Simulation summary

Calculations on Mo2AuS4Br [Pmm2, no. 25] with r²SCAN yield a net spin moment of 0.00 μ_B/atom.